formula	symmetry	case	theory	result
K2Zn3SiAs4	C222, No. 21	-	r²SCAN	max. principal κ_L (300 K, BTE, r2SCAN) 1.78 W/(m·K)
Au2InGaO4	P-3m1, No. 164	-	r²SCAN	max. principal κ_L (300 K, BTE, r2SCAN) 21.22 W/(m·K)
zircon-type lutetium vanadate	-	-	r²SCAN	max. principal κ_L (300 K, BTE, r2SCAN) 7.71 W/(m·K)
NaIn5S8	R-3m, No. 166	temperature: 300, grain: 50	r2SCAN+rVV10	max. principal κ_L (300 K, BTE, r2SCAN) 4.96 W/(m·K); mean κ_lat at 300 K with no phonon–isotope scattering (r2SCAN phonon BTE) 4.93 W/(m·K); Γ_4ph/Γ_total of heat-carrying phonons at 300 K (r2SCAN, BTE) 10.1 %; phonon mean free path at 50% cumulative lattice thermal conductivity at 300 K (BTE, r2SCAN) 95.7 nm; lattice thermal conductivity along the a axis at 300 K from the Boltzmann transport equation with r2SCAN 4.90 W/(m·K); lattice thermal cond. κ_latt ∥ b (T = 300 K, r2SCAN, Boltzmann eq.) 4.90 W/(m·K)